{"formula": "amorphous InGaZnO4 of low density (4.75 g/cm³)", "case": "O atom (bonded to 1 In, 1 Ga and 1 Zn; 2.67 Å from the defect) at an O vacancy (charge 0; the missing O was bonded to 1 In and 2 Ga; nearest metals Ga at 1.5 Å, In at 1.9 Å, Ga at 2.7 Å, Zn at 3.2 Å and Zn at 3.3 Å)", "xc": "r2SCAN meta-GGA", "remark": "not checked against measurements; a learned potential made the glass; with the core hole its sign may differ", "initial-state O 1s binding energy relative to the average for oxygen in the defect-free film [eV]": -0.45, "initial-state ΔBE(O 1s) vs. the same atom without the defect [eV]": -0.16}